DFT results

According to DFT-PBEsol, neutral antisite vanadium on the P sublattice in a sheet of VPO$_5$ (28-atom cell) has a VBM depth below vacuum of 7.74 eV.
At the SG4 level, the (100) facet of ZrNi$_2$Al$_5$ (space group No. 139) (6.0 Å film) (remark: doubtful: it includes the strain energy of another functional's geometry) shows a surface energy per unit area of 2.01 J m⁻².
According to DFT-r2SCAN, Si replacing Ge in V$_6$SnGe (space group No. 200) (1 in 4) has an average DOS within approximately ±0.4 eV of the Fermi level of 1.225 states/eV per atom.
At the SCAN+rVV10 level, Mg replacing Li (site 3 of 3) in Li$_3$TaO$_4$ (space group No. 13) (1 in 12) (remark: doubtful: it includes the strain energy of another functional's geometry) shows a substitution energy of 1.32 eV.
According to PET-MAD-S 1.6 (machine-learned potential), a neutral Se vacancy defect (site 2 of 4) in HfZr$_2$TaSe$_8$ (space group No. 10) (24-atom cell, from the pure elements) (remark: doubtful: it includes the strain energy of another functional's geometry) has a defect formation enthalpy ΔH$_f$ of 3.68 eV.
At the DFT-r2SCAN level, the (100) facet of Ta$_6$Ru$_5$Rh (space group No. 12) (6.2 Å film) shows a surface energy per unit area of 2.97 J m⁻².
According to HSEsol, AgBr$_3$ (space group No. 166) has a theoretical VBM–CBM gap of 1.14 eV.
According to DFT-r2SCAN, Pb replacing Cr in Zn$_2$CrAl$_3$O$_8$ (space group No. 166) (1 in 4) (remark: doubtful: two programs disagree under PBEsol) has a net spin magnetic moment per cell of 8 μ_B.
At the PET-OMAD-S (machine-learned potential) level, neutral interstitial Ir in fcc Ir (space group No. 225) (27-atom cell, from the pure elements) shows a defect formation enthalpy ΔH$_f$ of 11.98 eV.
At the DFT-r2SCAN level, Pb replacing Au in Rb$_2$AgAuH$_6$ (space group No. 139) (1 in 4) shows an a of 6.019 angstrom, a c of 8.762 angstrom, a mean dopant–neighbour distance over the 4 closest atoms of 2.374 angstrom and a ΔV/V (per-atom volumes) of -1.679 %.
According to DFT-r2SCAN, a neutral Se vacancy defect (next to 2 Cu and 2 Ge) in Cu$_2$GeSe$_3$ (space group No. 157) (36-atom cell, from the pure elements) has a defect formation enthalpy ΔH$_f$ of 0.50 eV.
According to DFT-r2SCAN, Mn replacing Ti in TiTa$_6$W (space group No. 200) (1 in 4) has an a of 5.219 angstrom, a mean dopant–neighbour distance over the 12 closest atoms of 2.898 angstrom and a ΔV/V (per-atom volumes) of -0.721 %.
According to optB88-vdW, P substituting for Se (site 2 of 2) in Zr3S3Se2Te (space group P3m1) (7.14% P) has an average DOS within approximately ±0.4 eV of the Fermi level of 0.173 states/eV per atom.
At the DFT-PBEsol level, the (101) facet of W$_2$B (space group No. 140) (9.0 Å film) shows a work function Φ of 4.45 eV.
At the DFT-r2SCAN level, a neutral Nb vacancy defect (next to 1 Al, 12 Co and 3 Nb) in Nb$_3$Co$_8$Al (space group No. 156) (36-atom cell) shows an average outward displacement of the defect's nearest neighbors of -0.044 angstrom and a largest displacement of a host atom of 0.222 angstrom.
At the DFT-HSE06 level, Ti2W (space group P21/m) shows a theoretical VBM–CBM gap of 0.00 eV.
According to r²SCAN+rVV10, N replacing O in MoOCl$_3$ (space group No. 5) (1 in 6) has an a of 12.15 angstrom, a b of 3.936 angstrom, a c of 10.61 angstrom, an average distance from the impurity site to its closest neighbour of 1.662 angstrom and a ΔV/V (per-atom volumes) of 0.335 %.
At the DFT-r2SCAN level, the (010) surface of Co5Pt6Cu (space group Cmmm) (5.7 Å film) shows an average DOS within approximately ±0.2 eV of the Fermi level of 0.742 states/eV per atom, a spin polarization near the Fermi level of -58.39 % and a highest spin moment of any atom of 2.283 μ_B.
At the DFT-r2SCAN level, the (10$\bar{1}$1) facet of alpha-Ti (15.4 Å film) shows an average DOS within approximately ±0.2 eV of the Fermi level of 1.336 states/eV per atom.
According to SevenNet-0 (machine-learned potential), Nb$_2$WMo (space group No. 216) has a speed of sound (longitudinal, polycrystalline) of 5.076 km/s, a transverse sound velocity v$_t$ of the polycrystalline aggregate of 1.760 km/s and a Debye temperature (elastic) of 231.6 K.
According to DFT-r2SCAN, a neutral Se vacancy defect in MnNiSe$_2$ (space group No. 164) (36-atom cell) has an average outward displacement of the defect's nearest neighbors of -0.012 angstrom and a largest displacement of a host atom of 0.211 angstrom.
At the mBEEF level, Cs$_3$K$_2$LiBi$_2$ (space group No. 166) shows an atomic volume of 45.3 Å3/atom.
According to vdW-DF3-opt1, Cu replacing Zn in CaZnGe (space group No. 194) (1 in 8) has an average DOS within approximately ±0.4 eV of the Fermi level of 0.246 states/eV per atom.
According to MACE-MPA-0 (machine-learned potential), the (100) surface of IrCuZnGa (space group I-4m2) (3.8 Å film) has a surface energy per unit area of 1.17 J m⁻².